CuPt-type In$_{0.5}$Ga$_{0.5}$P, carriers: electrons / HSE06 with spin-orbit coupling where it matters, over all directions / electron effective mass: 0.13 m_e [experimental value: In0.5Ga0.5P (partially ordered, R3m): electron mass = 0.08 m_e (film, from linear shift of interface free-electron to acceptor line in GaAs/In0.5Ga0.5P heterostructure, magneto-photoluminescence)]
Al$_{3}$N$_{5}$Sr$_{3}$ (P-1) / DFT-r2SCAN / electron effective mass: 0.36 m_e
MgO$_{4}$Te (P2$_{1}$/c) / r²SCAN, without spin-orbit coupling, over all directions / electron effective mass: 0.46 m_e
Ho$_{2}$O$_{2}$Se (P-3m1) / DFT-r2SCAN / electron effective mass: 0.64 m_e